Computed values

LAK ΔSCF on r²SCAN geometries run on amorphous In-Ga-Zn oxide (In:Ga:Zn = 1:3:2), Ga atom (with a share of the trapped electrons; neighbours O at 1.87, 1.98 and 1.99 Å; nearest metal Ga at 2.53 Å; 1.4 Å from the defect) at an O vacancy (charge 0; the missing O was bonded to 3 Ga; nearest metals Ga at 1.4 Å, Ga at 1.6 Å, Ga at 3.3 Å, Zn at 3.3 Å and Zn at 3.3 Å) (remark: not checked against measurements; a learned potential made the glass) finished: Ga 2p core-level shift (CLS) from the mean Ga binding energy in the pristine film = -0.34 eV
transition-state theory on rev-vdW-DF2//r²SCAN+rVV10 run on clean (110) surface of tungsten, reaction Ta(NtBu)(NMe2)3 → Ta(NtBu)(NMe2)2* + NMe2* (Ta(NtBu)(NMe2)3 = (tert-butylimido)tris(dimethylamido)tantalum) at a full inhibitor layer of butanethiol (bound by BuSH → C4H9* + S* + ½ H2; 2.7 per nm²), 10 Pa gas pressure, 1.48 nm² cell (remark: not checked against measurements; the inhibitors move aside, over an unknown barrier; the product can fall back, so it assumes a further step that takes 1 s; with estimated vibrations) finished: log10 of the net turnover frequency in s⁻¹ at 150 °C, neglecting competing reactions = -14.9, log10 of the net turnover frequency in s⁻¹ at 250 °C, neglecting competing reactions = -15.7, log10 of the net turnover frequency in s⁻¹ at 350 °C, neglecting competing reactions = -16.2